Computed values

CaCdS2O8 (Amm2) by SevenNet-l3i5 (machine-learned potential) → enthalpy of formation -1.78 eV atom⁻¹
MoSi2-type TaNi2 by PBE → enthalpy of formation -0.34 eV atom⁻¹
VFe2BP (No. 63) by PBE → enthalpy of formation -0.30 eV atom⁻¹
ScInN2 (No. 123) by PBE+D3(BJ)-ATM → enthalpy of formation -0.84 eV atom⁻¹